Simulation summary

According to HSE06, the neutral point defect Cu_i in In2Ga3As4Sb [Cm] (pure-element reservoirs, 30-atom supercell) has a defect formation energy of 1.75 eV.
According to PBEsol, the neutral point defect O_i in intermetallic Y3Ni2AuIn3 [P31m] (pure-element reservoirs, 27-atom supercell) has a defect formation energy of -4.12 eV.
According to vdW-DF-cx, the neutral point defect Cu_Pt (site 1 of 4) in intermetallic Pt2Cu3 [Pm] (30-site supercell, μ_Cu at the Cu-rich limit) (remark: doubtful: it includes the strain energy of another functional's geometry) has a defect formation energy of -0.13 eV.
According to r2SCAN, a neutral O vacancy in Zr4C3O [Cmmm] (32-atom cell, from the pure elements) has a defect formation energy of 5.59 eV.
At the r2SCAN level, the neutral point defect V_Ta in intermetallic TaIr7 [Fm-3m] (32-site supercell, μ_Ir at the Ir-rich limit) (remark: doubtful) shows a defect formation energy of 0.69 eV.
At the PBEsol level, the neutral point defect Ca_As in CaYNi2As2 (calcium yttrium nickel arsenide) [P63/mmc] (pure-element reservoirs, 36-atom supercell) shows a defect formation energy of 4.20 eV.
According to MACE-MPA-0 (machine-learned potential), the neutral point defect Co_Ni (site 4 of 5) in intermetallic Co3Ni5 [Pmm2] (32-site supercell, μ_Co at the Co-rich limit) has a defect formation energy of -0.04 eV.
At the PBEsol level, the neutral point defect Cu_i in intermetallic CuGa5 [I4/mcm] (24-site supercell, μ_Cu at the Cu-rich limit) shows a defect formation energy of 0.51 eV.